LAK ΔSCF on r²SCAN geometries run on amorphous In-Ga-O with In:Ga = 1:5, Ga atom (with a share of the trapped electrons; neighbours O at 1.87, 1.88 and 1.91 Å; nearest metal Ga at 2.38 Å; 4.16 Å from the defect) at interstitial H (charge -1; as a hydroxyl; nearest metals Ga at 2.6 Å, Ga at 2.6 Å, Ga at 2.8 Å, Ga at 2.8 Å and In at 3.0 Å) (remark: not checked against measurements; a learned potential made the glass; the structure isn't a minimum in HSE06; metals trap two of the electrons, and in HSE06 such forms are almost never as stable as charge +1; includes a lasting rearrangement of the glass; without the cell's charged background, about 0.2 eV higher per unit of positive charge) finished: core-level Ga 2p binding-energy shift (relative to its element's mean in the defect-free film) = -0.43 eV
optB88-vdW//rev-vdW-DF2 run on Al(acac)(CH3)2(ads) → Al(CH3)2(ads) + acac(ads) on Pt(111), acac: acetylacetonate (remark: the same calculation in rev-vdW-DF2 missed its lab check; a reactant or product has no intact minimum; further bonds break past the saddle) finished: energy of the transition state relative to the gas-phase reactant = -1.04 eV
PBE0-D3(BJ)/SMD//B3LYP-D4 run on aqueous cleavage of the Si-C bond of Si(OH)-CH2 at a corner of the cage Si4(CH2)6, whose other corners bear H (a cluster model of SiC) by water, 3 extra explicit water molecules, water only, dissociative route (remark: this method missed its lab check) finished: Gibbs energy of the reactant complex relative to the separated reactants (25 °C) = 13.6 kJ/mol, Gibbs energy of the first transition state relative to the separated reactants (Si-C breaks and 3 H transfers, 25 °C) = 194.8 kJ/mol, Gibbs energy of the intermediate relative to the separated reactants (with the bond broken and nothing in its place, 25 °C) = 102.1 kJ/mol, Gibbs energy of the product complex relative to the separated reactants (25 °C) = -48.6 kJ/mol
LC-ωPBE-D3(BJ)/SMD//B3LYP-D4 run on the aqueous cleavage of the Si-O bond of SiF2-O in the ring SiF2O(SiH2O) (a cluster model of strained SiO2) by water (helped by H3PO4), 3 further explicit waters, etchant at 1 mol/L, associative path (remark: this method missed its lab check; the change with temperature is unreliable; rough, as its top isn't a saddle) finished: log10 of the Eyring rate per bond in s⁻¹ (80 °C, 1 mol/L of etchant) = 7.2, log10 of the Eyring rate per bond in s⁻¹ (160 °C, 1 mol/L of etchant) = 6.7
r²SCAN ΔSCF run on monoclinic ZrO2 (P21/c), Cl on O's site next to a vacancy of Zr, charge -1, on the O site with 3 Zr at 2.05 to 2.16 Å, atom: Cl with 1 O at 1.67 Å and 2 Zr at 2.94 to 3.25 Å, part of the defect (remark: such values missed their lab check, which had only other elements) finished: core-level Cl 2p binding-energy shift (relative to Cl on O's site at charge +1) = 0.76 eV, initial-state part of the Cl 2p shift (relative to Cl on O's site at charge +1) = 0.92 eV, final-state (screening) part of the Cl 2p shift (relative to Cl on O's site at charge +1) = -0.16 eV
r²SCAN+rVV10 run on a shorted capacitor of tetragonal (P4mm) BaTiO3 (001) on SrO-ended SrRuO3(001) and under Ir(001), 17 cation planes thick, ending in TiO2, cubic perovskite SrRuO3 and fcc Ir strained to fit the film, abrupt single-domain model, polarized away from the top interface (remark: not checked against measurements) finished: out-of-plane strain in the film's middle (relative to the bulk at the same in-plane lattice) = -0.3 %, mean out-of-plane polar cation-anion offset in the bulk = 0.14 Å
r²SCAN run on titanium trialuminide (I4/mmm, No. 139), D0₂₂, ideal shear in the (001)[010] system, relaxed (other stresses zero) finished: shear modulus (at small strain) = 105 GPa
RPBE ΔSCF on r²SCAN+rVV10 geometries run on bare Al(111), C atom (in C5H5Co; bonded to H, 2 C and Co; one of 5 alike) of the adsorbed product of the step Co(C5H5)(CO)* → Co(C5H5)* + CO* (earlier: CoCp(CO)2 dissociates at its bond to CO), coverage 0.91 per nm² (remark: its lab check passed, but had no case like this; the product may have lower forms) finished: core-level C 1s binding energy (from the Fermi level, calibrated to one measured line) = 284.51 eV